Computed values

Compound & Space group & Case & Method & Remark & Result \\
\hline
NbSi2 & P6222 & 0.2 at.% excess Nb & r²SCAN + transition-state theory with r²SCAN vibrations & this method missed its lab check on diffusion in compounds; a lower path may exist & local Arrhenius slope −k$_{B}$ ∂ln D/∂(1/T) at 300 °C for net-transport, non-tracer D of whole formula units along c 2.16 eV; log10 D$_{c}$ of whole formula units (D$_{c}$ in cm²/s, net transport along c, not tracer) at 100 °C -31.9; log10 D$_{c}$ of whole formula units (D$_{c}$ in cm²/s, net transport along c, not tracer) at 300 °C -21.7; log10 D$_{c}$ of whole formula units (D$_{c}$ in cm²/s, net transport along c, not tracer) at 400 °C -18.9; D$_{0}$ for net transport of whole formula units (not tracer), ∥ c 0.002 cm²/s; activation volume of the effective mass-transport diffusion coefficient of complete formula units, non-tracer, ∥ c 0.76 atomic volumes \\
cubic Al$_{2}$Lu intermetallic & Fd$\bar{3}$m & stoichiometric compound & PBEsol + transition-state theory with r²SCAN vibrations & the same calculation in r2SCAN missed its lab check on diffusion in compounds; a lower path may exist & activation energy for net-transport (non-tracer) diffusion of whole formula units at 300 °C 2.89 eV; log10 of the mass-transport (not tracer) diffusion coefficient of whole formula units in cm²/s at 100 °C -40.5; log10 of the mass-transport (not tracer) diffusion coefficient of whole formula units in cm²/s at 300 °C -26.9; log10 of the mass-transport (not tracer) diffusion coefficient of whole formula units in cm²/s at 400 °C -23.1 \\
HfSi & Pnma & 0.2 at.% excess Si & r²SCAN + transition-state theory with r²SCAN vibrations & this method missed its lab check on diffusion in compounds; a lower path may exist & activation energy for net-transport (non-tracer) diffusion of whole formula units along the b axis at 300 °C 3.95 eV; base-10 logarithm of the formula-unit diffusion coefficient for net, non-tracer transport along [010], in cm²/s, at 100 °C -57.0; base-10 logarithm of the formula-unit diffusion coefficient for net, non-tracer transport along [010], in cm²/s, at 300 °C -38.3; base-10 logarithm of the formula-unit diffusion coefficient for net, non-tracer transport along [010], in cm²/s, at 400 °C -33.2; D$_{0}$,b(formula unit), net transport, not tracer 0.0002 cm²/s; activation volume of the effective mass-transport diffusion coefficient of complete formula units, non-tracer, ∥ b 1.19 atomic volumes \\
tetragonal Al$_{3}$Zr intermetallic & I4/mmm & off-stoichiometric, +0.2 at.% Al, Strukturbericht D0_23 & RPBE + transition-state theory with r²SCAN vibrations & the same calculation in r2SCAN missed its lab check on diffusion in compounds; a lower path may exist & local Arrhenius slope −k$_{B}$ ∂ln D/∂(1/T) at 300 °C for net-transport, non-tracer D of whole formula units along c 4.49 eV; log10 D$_{c}$ of whole formula units (D$_{c}$ in cm²/s, net transport along c, not tracer) at 100 °C -60.3; log10 D$_{c}$ of whole formula units (D$_{c}$ in cm²/s, net transport along c, not tracer) at 300 °C -39.1; log10 D$_{c}$ of whole formula units (D$_{c}$ in cm²/s, net transport along c, not tracer) at 400 °C -33.3 \\
orthorhombic ruthenium silicide (Ru$_{2}$Si) & Pnma & stoichiometric compound & PBEsol + transition-state theory with r²SCAN vibrations & the same calculation in r2SCAN missed its lab check on diffusion in compounds; a lower path may exist & activation energy for net-transport (non-tracer) diffusion of whole formula units along the b axis at 300 °C 3.96 eV; base-10 logarithm of the formula-unit diffusion coefficient for net, non-tracer transport along [010], in cm²/s, at 100 °C -53.1; base-10 logarithm of the formula-unit diffusion coefficient for net, non-tracer transport along [010], in cm²/s, at 300 °C -34.5; base-10 logarithm of the formula-unit diffusion coefficient for net, non-tracer transport along [010], in cm²/s, at 400 °C -29.3 \\
Pd2Si & P-62m & 0.2 at.% excess Si & PBEsol + transition-state theory with r²SCAN vibrations & the same calculation in r2SCAN missed its lab check on diffusion in compounds; the crystal distorts easily, so it may depend on the cell; a lower path may exist & local Arrhenius slope −k$_{B}$ ∂ln D/∂(1/T) at 300 °C for net-transport, non-tracer D of whole formula units along c 1.63 eV \\
Al3Ni & Pnma & stoichiometric crystal & r²SCAN + transition-state theory with r²SCAN vibrations & this method missed its lab check on diffusion in compounds; leaves out a mechanism that could be faster; a lower path may exist & activation energy for net-transport (non-tracer) diffusion of whole formula units along the b axis at 300 °C 2.08 eV; base-10 logarithm of the formula-unit diffusion coefficient for net, non-tracer transport along [010], in cm²/s, at 100 °C -29.4; base-10 logarithm of the formula-unit diffusion coefficient for net, non-tracer transport along [010], in cm²/s, at 300 °C -19.6; base-10 logarithm of the formula-unit diffusion coefficient for net, non-tracer transport along [010], in cm²/s, at 400 °C -16.9; D$_{0}$,b(formula unit), net transport, not tracer 0.05 cm²/s; activation volume of the effective mass-transport diffusion coefficient of complete formula units, non-tracer, ∥ b 1.08 atomic volumes \\
orthorhombic titanium silicide (TiSi$_{2}$) & Fddd & stoichiometric compound, lattice parameters in the order a < b < c & PBEsol + transition-state theory with r²SCAN vibrations & the same calculation in r2SCAN missed its lab check on diffusion in compounds; leaves out a mechanism that could be faster; a lower path may exist & activation energy for net-transport (non-tracer) diffusion of whole formula units along the b axis at 300 °C 5.15 eV; base-10 logarithm of the formula-unit diffusion coefficient for net, non-tracer transport along [010], in cm²/s, at 100 °C -67.3; base-10 logarithm of the formula-unit diffusion coefficient for net, non-tracer transport along [010], in cm²/s, at 300 °C -43.1; base-10 logarithm of the formula-unit diffusion coefficient for net, non-tracer transport along [010], in cm²/s, at 400 °C -36.4 \\
tetragonal Al$_{4}$Ca intermetallic & I4/mmm & 0.2 at% Al above stoichiometry & PBEsol + transition-state theory with r²SCAN vibrations & the same calculation in r2SCAN missed its lab check on diffusion in compounds; a lower path may exist & Arrhenius activation energy of the basal-plane mass-transport diffusion coefficient of complete formula units (not a tracer coefficient) at 300 °C 2.01 eV; common logarithm of the basal-plane net-transport diffusivity (not the tracer value) of whole formula units in cm²/s at 100 °C -34.0; common logarithm of the basal-plane net-transport diffusivity (not the tracer value) of whole formula units in cm²/s at 300 °C -24.5; common logarithm of the basal-plane net-transport diffusivity (not the tracer value) of whole formula units in cm²/s at 400 °C -21.9 \\
Zr3Al & Pm-3m & stoichiometric crystal & RPBE + transition-state theory with r²SCAN vibrations & the same calculation in r2SCAN missed its lab check on diffusion in compounds; leaves out a mechanism that could be faster; a lower path may exist & activation energy for net-transport (non-tracer) diffusion of whole formula units at 300 °C 3.63 eV; log10 of the mass-transport (not tracer) diffusion coefficient of whole formula units in cm²/s at 100 °C -47.5; log10 of the mass-transport (not tracer) diffusion coefficient of whole formula units in cm²/s at 300 °C -30.4; log10 of the mass-transport (not tracer) diffusion coefficient of whole formula units in cm²/s at 400 °C -25.7 \\
Zr4Al3 & P6/mmm & 0.2 at.% excess Zr & PBEsol + transition-state theory with r²SCAN vibrations & the same calculation in r2SCAN missed its lab check on diffusion in compounds; leaves out a mechanism that could be faster; a lower path may exist & Arrhenius activation energy of the basal-plane mass-transport diffusion coefficient of complete formula units (not a tracer coefficient) at 300 °C 2.34 eV; common logarithm of the basal-plane net-transport diffusivity (not the tracer value) of whole formula units in cm²/s at 100 °C -37.4; common logarithm of the basal-plane net-transport diffusivity (not the tracer value) of whole formula units in cm²/s at 300 °C -26.4; common logarithm of the basal-plane net-transport diffusivity (not the tracer value) of whole formula units in cm²/s at 400 °C -23.3 \\
cubic cobalt silicide (CoSi$_{2}$) & Fm$\bar{3}$m & 0.2 at% Si above stoichiometry & r²SCAN + transition-state theory with r²SCAN vibrations & this method missed its lab check on diffusion in compounds; a lower path may exist & activation energy for net-transport (non-tracer) diffusion of whole formula units at 300 °C 3.05 eV; activation volume ΔV* of the net-transport diffusion coefficient of complete formula units (not a tracer coefficient) 0.82 atomic volumes \\
orthorhombic Ni$_{5}$Al$_{3}$ intermetallic & Cmmm & Ni content 0.2 at.% above stoichiometry, b axis longer than a & PBEsol + transition-state theory with r²SCAN vibrations & the same calculation in r2SCAN missed its lab check on diffusion in compounds; a lower path may exist; a lower form of the defect may exist & activation energy for net-transport (non-tracer) diffusion of whole formula units along the a axis at 300 °C 3.41 eV; log10 D$_{a}$ of whole formula units (D$_{a}$ in cm²/s, net transport along a, not tracer) at 100 °C -47.8; log10 D$_{a}$ of whole formula units (D$_{a}$ in cm²/s, net transport along a, not tracer) at 300 °C -31.9; log10 D$_{a}$ of whole formula units (D$_{a}$ in cm²/s, net transport along a, not tracer) at 400 °C -27.4 \\
Al8Mo3 & C2/m & 0.2 at.% excess Mo, cell with β = 101° & PBEsol + transition-state theory with r²SCAN vibrations & the same calculation in r2SCAN missed its lab check on diffusion in compounds; a lower path may exist & activation energy for net-transport (non-tracer) diffusion of whole formula units along the b axis at 300 °C 2.27 eV; base-10 logarithm of the formula-unit diffusion coefficient for net, non-tracer transport along [010], in cm²/s, at 100 °C -35.4; base-10 logarithm of the formula-unit diffusion coefficient for net, non-tracer transport along [010], in cm²/s, at 300 °C -24.7; base-10 logarithm of the formula-unit diffusion coefficient for net, non-tracer transport along [010], in cm²/s, at 400 °C -21.7 \\
orthorhombic iridium silicide (IrSi) & Pnma & 0.2 at% Ir above stoichiometry & RPBE + transition-state theory with r²SCAN vibrations & the same calculation in r2SCAN missed its lab check on diffusion in compounds; the perfect crystal would probably distort at 0 K; a lower path may exist; the crystal distorts easily, so it may depend on the cell; may not be converged with the cell's size & local Arrhenius slope −k$_{B}$ ∂ln D/∂(1/T) at 300 °C for net-transport, non-tracer D of whole formula units along c 2.27 eV; log10 D$_{c}$ of whole formula units (D$_{c}$ in cm²/s, net transport along c, not tracer) at 100 °C -36.2; log10 D$_{c}$ of whole formula units (D$_{c}$ in cm²/s, net transport along c, not tracer) at 300 °C -25.5; log10 D$_{c}$ of whole formula units (D$_{c}$ in cm²/s, net transport along c, not tracer) at 400 °C -22.5 \\
orthorhombic zirconium silicide (ZrSi$_{2}$) & Cmcm & 0.2 at% Si above stoichiometry & PBEsol + transition-state theory with r²SCAN vibrations & the same calculation in r2SCAN missed its lab check on diffusion in compounds; a lower path may exist & local Arrhenius slope −k$_{B}$ ∂ln D/∂(1/T) at 300 °C for net-transport, non-tracer D of whole formula units along c 4.30 eV; log10 D$_{c}$ of whole formula units (D$_{c}$ in cm²/s, net transport along c, not tracer) at 100 °C -58.4; log10 D$_{c}$ of whole formula units (D$_{c}$ in cm²/s, net transport along c, not tracer) at 300 °C -38.1; log10 D$_{c}$ of whole formula units (D$_{c}$ in cm²/s, net transport along c, not tracer) at 400 °C -32.5 \\
trigonal Pd$_{2}$Al$_{3}$ intermetallic & P$\bar{3}$m1 & 0.2 at% Pd above stoichiometry & RPBE + transition-state theory with r²SCAN vibrations & the same calculation in r2SCAN missed its lab check on diffusion in compounds; a lower path may exist & Arrhenius activation energy of the basal-plane mass-transport diffusion coefficient of complete formula units (not a tracer coefficient) at 300 °C 1.87 eV; common logarithm of the basal-plane net-transport diffusivity (not the tracer value) of whole formula units in cm²/s at 100 °C -27.6; common logarithm of the basal-plane net-transport diffusivity (not the tracer value) of whole formula units in cm²/s at 300 °C -18.8; common logarithm of the basal-plane net-transport diffusivity (not the tracer value) of whole formula units in cm²/s at 400 °C -16.3 \\
hexagonal Al$_{5}$W intermetallic & P6$_{3}$22 & 0.2 at% Al above stoichiometry & PBEsol + transition-state theory with r²SCAN vibrations & the same calculation in r2SCAN missed its lab check on diffusion in compounds; a lower path may exist & Arrhenius activation energy of the basal-plane mass-transport diffusion coefficient of complete formula units (not a tracer coefficient) at 300 °C 4.93 eV; common logarithm of the basal-plane net-transport diffusivity (not the tracer value) of whole formula units in cm²/s at 100 °C -68.0; common logarithm of the basal-plane net-transport diffusivity (not the tracer value) of whole formula units in cm²/s at 300 °C -44.8; common logarithm of the basal-plane net-transport diffusivity (not the tracer value) of whole formula units in cm²/s at 400 °C -38.3 \\
RuSi & Pm-3m & stoichiometric crystal & PBEsol + transition-state theory with r²SCAN vibrations & the same calculation in r2SCAN missed its lab check on diffusion in compounds; a lower path may exist & activation energy for net-transport (non-tracer) diffusion of whole formula units at 300 °C 4.31 eV; log10 of the mass-transport (not tracer) diffusion coefficient of whole formula units in cm²/s at 100 °C -56.9; log10 of the mass-transport (not tracer) diffusion coefficient of whole formula units in cm²/s at 300 °C -36.6; log10 of the mass-transport (not tracer) diffusion coefficient of whole formula units in cm²/s at 400 °C -31.0 \\
cubic Al$_{3}$Lu intermetallic & Pm$\bar{3}$m & 0.2 at% Lu above stoichiometry & RPBE + transition-state theory with r²SCAN vibrations & the same calculation in r2SCAN missed its lab check on diffusion in compounds; a lower path may exist & activation energy for net-transport (non-tracer) diffusion of whole formula units at 300 °C 1.45 eV; log10 of the mass-transport (not tracer) diffusion coefficient of whole formula units in cm²/s at 100 °C -23.0; log10 of the mass-transport (not tracer) diffusion coefficient of whole formula units in cm²/s at 300 °C -16.1; log10 of the mass-transport (not tracer) diffusion coefficient of whole formula units in cm²/s at 400 °C -14.3 \\
Cu3Al & Pmmn & 0.2 at.% excess Cu, with the a axis shorter than b & r²SCAN + transition-state theory with r²SCAN vibrations & this method missed its lab check on diffusion in compounds; leaves out a mechanism that could be faster; a lower path may exist & activation energy for net-transport (non-tracer) diffusion of whole formula units along the a axis at 300 °C 2.36 eV; log10 D$_{a}$ of whole formula units (D$_{a}$ in cm²/s, net transport along a, not tracer) at 100 °C -31.1; log10 D$_{a}$ of whole formula units (D$_{a}$ in cm²/s, net transport along a, not tracer) at 300 °C -21.0; log10 D$_{a}$ of whole formula units (D$_{a}$ in cm²/s, net transport along a, not tracer) at 400 °C -17.8; D$_{0}$,a(formula unit), net transport, not tracer 0.6 cm²/s; ΔV* for diffusion of whole formula units ∥ a (net transport, not tracer) 0.93 atomic volumes \\
orthorhombic yttrium silicide (YSi) & Cmcm & 0.2 at% Si above stoichiometry & r²SCAN + transition-state theory with r²SCAN vibrations & this method missed its lab check on diffusion in compounds; a lower path may exist & activation energy for net-transport (non-tracer) diffusion of whole formula units along the a axis at 300 °C 2.92 eV; log10 D$_{a}$ of whole formula units (D$_{a}$ in cm²/s, net transport along a, not tracer) at 100 °C -42.1; log10 D$_{a}$ of whole formula units (D$_{a}$ in cm²/s, net transport along a, not tracer) at 300 °C -28.4; log10 D$_{a}$ of whole formula units (D$_{a}$ in cm²/s, net transport along a, not tracer) at 400 °C -24.6; D$_{0}$,a(formula unit), net transport, not tracer 0.002 cm²/s; ΔV* for diffusion of whole formula units ∥ a (net transport, not tracer) 0.84 atomic volumes \\
Al3V & I4/mmm & 0.2 at.% excess Al, D022 structure & RPBE + transition-state theory with r²SCAN vibrations & the same calculation in r2SCAN missed its lab check on diffusion in compounds; uses lower magnetic states in which it wasn't relaxed; a lower path may exist & Arrhenius activation energy of the basal-plane mass-transport diffusion coefficient of complete formula units (not a tracer coefficient) at 300 °C 3.47 eV; common logarithm of the basal-plane net-transport diffusivity (not the tracer value) of whole formula units in cm²/s at 100 °C -47.8; common logarithm of the basal-plane net-transport diffusivity (not the tracer value) of whole formula units in cm²/s at 300 °C -31.5; common logarithm of the basal-plane net-transport diffusivity (not the tracer value) of whole formula units in cm²/s at 400 °C -27.0 \\
Al2Ti & Cmmm & 0.2 at.% excess Al, with the a axis shorter than b & RPBE + transition-state theory with r²SCAN vibrations & the same calculation in r2SCAN missed its lab check on diffusion in compounds; a lower path may exist & local Arrhenius slope −k$_{B}$ ∂ln D/∂(1/T) at 300 °C for net-transport, non-tracer D of whole formula units along c 3.15 eV; log10 D$_{c}$ of whole formula units (D$_{c}$ in cm²/s, net transport along c, not tracer) at 100 °C -45.0; log10 D$_{c}$ of whole formula units (D$_{c}$ in cm²/s, net transport along c, not tracer) at 300 °C -30.2; log10 D$_{c}$ of whole formula units (D$_{c}$ in cm²/s, net transport along c, not tracer) at 400 °C -26.1 \\
tetragonal zirconium silicide (Zr$_{2}$Si) & I4/mcm & stoichiometric compound & r²SCAN + transition-state theory with r²SCAN vibrations & this method missed its lab check on diffusion in compounds; a lower path may exist & Arrhenius activation energy of the basal-plane mass-transport diffusion coefficient of complete formula units (not a tracer coefficient) at 300 °C 5.58 eV; common logarithm of the basal-plane net-transport diffusivity (not the tracer value) of whole formula units in cm²/s at 100 °C -75.2; common logarithm of the basal-plane net-transport diffusivity (not the tracer value) of whole formula units in cm²/s at 300 °C -48.9; common logarithm of the basal-plane net-transport diffusivity (not the tracer value) of whole formula units in cm²/s at 400 °C -41.6; D$_{0}$ for net transport of whole formula units (not tracer), ⟂ c 1 cm²/s; basal-plane activation volume for net diffusive transport of whole formula units (not tracer diffusion) 1.17 atomic volumes \\
tetragonal tungsten silicide (W$_{5}$Si$_{3}$) & I4/mcm & 0.2 at% W above stoichiometry & PBEsol + transition-state theory with r²SCAN vibrations & the same calculation in r2SCAN missed its lab check on diffusion in compounds; leaves out a mechanism that could be faster; a lower path may exist & Arrhenius activation energy of the basal-plane mass-transport diffusion coefficient of complete formula units (not a tracer coefficient) at 300 °C 5.81 eV; common logarithm of the basal-plane net-transport diffusivity (not the tracer value) of whole formula units in cm²/s at 100 °C -80.7; common logarithm of the basal-plane net-transport diffusivity (not the tracer value) of whole formula units in cm²/s at 300 °C -53.3; common logarithm of the basal-plane net-transport diffusivity (not the tracer value) of whole formula units in cm²/s at 400 °C -45.7 \\
trigonal Ni$_{2}$Al$_{3}$ intermetallic & P$\bar{3}$m1 & 0.2 at% Ni above stoichiometry & r²SCAN + transition-state theory with r²SCAN vibrations & this method missed its lab check on diffusion in compounds; leaves out a mechanism that could be faster; a lower path may exist & local Arrhenius slope −k$_{B}$ ∂ln D/∂(1/T) at 300 °C for net-transport, non-tracer D of whole formula units along c 3.81 eV; log10 D$_{c}$ of whole formula units (D$_{c}$ in cm²/s, net transport along c, not tracer) at 100 °C -53.0; log10 D$_{c}$ of whole formula units (D$_{c}$ in cm²/s, net transport along c, not tracer) at 300 °C -34.2; log10 D$_{c}$ of whole formula units (D$_{c}$ in cm²/s, net transport along c, not tracer) at 400 °C -29.3; D$_{0}$ for net transport of whole formula units (not tracer), ∥ c 0.2 cm²/s; activation volume of the effective mass-transport diffusion coefficient of complete formula units, non-tracer, ∥ c 1.09 atomic volumes \\
monoclinic CuAl intermetallic & C2/m & 0.2 at.% Cu-rich, unit cell with β = 125° & RPBE + transition-state theory with r²SCAN vibrations & the same calculation in r2SCAN missed its lab check on diffusion in compounds; leaves out a mechanism that could be faster; a lower path may exist & activation energy for net-transport (non-tracer) diffusion of whole formula units along the a axis at 300 °C 1.49 eV; log10 D$_{a}$ of whole formula units (D$_{a}$ in cm²/s, net transport along a, not tracer) at 100 °C -21.8; log10 D$_{a}$ of whole formula units (D$_{a}$ in cm²/s, net transport along a, not tracer) at 300 °C -14.5; log10 D$_{a}$ of whole formula units (D$_{a}$ in cm²/s, net transport along a, not tracer) at 400 °C -12.5 \\
Rh2Si & Pnma & 0.2 at.% excess Rh & r²SCAN + transition-state theory with r²SCAN vibrations & this method missed its lab check on diffusion in compounds; a lower path may exist & activation energy for net-transport (non-tracer) diffusion of whole formula units along the b axis at 300 °C 2.97 eV; base-10 logarithm of the formula-unit diffusion coefficient for net, non-tracer transport along [010], in cm²/s, at 100 °C -43.2; base-10 logarithm of the formula-unit diffusion coefficient for net, non-tracer transport along [010], in cm²/s, at 300 °C -29.6; base-10 logarithm of the formula-unit diffusion coefficient for net, non-tracer transport along [010], in cm²/s, at 400 °C -25.6; D$_{0}$,b(formula unit), net transport, not tracer 0.0004 cm²/s; activation volume of the effective mass-transport diffusion coefficient of complete formula units, non-tracer, ∥ b 0.90 atomic volumes \\
orthorhombic nickel silicide (NiSi) & Pnma & 0.2 at% Si above stoichiometry & r²SCAN + transition-state theory with r²SCAN vibrations & this method missed its lab check on diffusion in compounds; a lower path may exist & activation energy for net-transport (non-tracer) diffusion of whole formula units along the b axis at 300 °C 2.22 eV; base-10 logarithm of the formula-unit diffusion coefficient for net, non-tracer transport along [010], in cm²/s, at 100 °C -33.9; base-10 logarithm of the formula-unit diffusion coefficient for net, non-tracer transport along [010], in cm²/s, at 300 °C -23.3; base-10 logarithm of the formula-unit diffusion coefficient for net, non-tracer transport along [010], in cm²/s, at 400 °C -20.5; D$_{0}$,b(formula unit), net transport, not tracer 0.0001 cm²/s; activation volume of the effective mass-transport diffusion coefficient of complete formula units, non-tracer, ∥ b 0.53 atomic volumes \\
orthorhombic lutetium silicide (LuSi) & Cmcm & 0.2 at% Lu above stoichiometry & PBEsol + transition-state theory with r²SCAN vibrations & the same calculation in r2SCAN missed its lab check on diffusion in compounds; a lower path may exist & activation energy for net-transport (non-tracer) diffusion of whole formula units along the a axis at 300 °C 4.71 eV; log10 D$_{a}$ of whole formula units (D$_{a}$ in cm²/s, net transport along a, not tracer) at 100 °C -64.8; log10 D$_{a}$ of whole formula units (D$_{a}$ in cm²/s, net transport along a, not tracer) at 300 °C -42.7; log10 D$_{a}$ of whole formula units (D$_{a}$ in cm²/s, net transport along a, not tracer) at 400 °C -36.5 \\
tetragonal lanthanum silicide (LaSi$_{2}$) & I4$_{1}$/amd & stoichiometric compound & RPBE + transition-state theory with r²SCAN vibrations & the same calculation in r2SCAN missed its lab check on diffusion in compounds; leaves out a mechanism that could be faster; a lower path may exist & Arrhenius activation energy of the basal-plane mass-transport diffusion coefficient of complete formula units (not a tracer coefficient) at 300 °C 3.16 eV; common logarithm of the basal-plane net-transport diffusivity (not the tracer value) of whole formula units in cm²/s at 100 °C -43.4; common logarithm of the basal-plane net-transport diffusivity (not the tracer value) of whole formula units in cm²/s at 300 °C -28.5; common logarithm of the basal-plane net-transport diffusivity (not the tracer value) of whole formula units in cm²/s at 400 °C -24.3 \\